process e⁻ + Ru(CO)3(PF3) → Ru(CO)3 + PF3⁻ (dissociative attachment, gas phase) by ωB97M-V//ωB97X-D3(BJ) (remark: not checked against measurements) => thermochemical reaction threshold ΔE(0 K) 2.05 eV
gas-phase dissociative ionization e⁻ + InMe2(vinyl) → InMe2⁺ + C2H3 + 2 e⁻ by r2SCAN-D4//ωB97X-D3(BJ) (remark: not checked against measurements) => thermochemical reaction threshold ΔE(0 K) 8.66 eV